{"formula": "CrHO2Sr", "sg": "No. 123", "xc": "spin-polarised G0W0@HSE06", "energy of the lowest unoccupied d state relative to the CBM (G0W0 on HSE06) [eV]": 0.00}
{"formula": "β-MnO2", "sg": "No. 136", "xc": "spin-polarised G0W0@HSE06", "energy of the lowest unoccupied d state relative to the CBM (G0W0 on HSE06) [eV]": 0.00}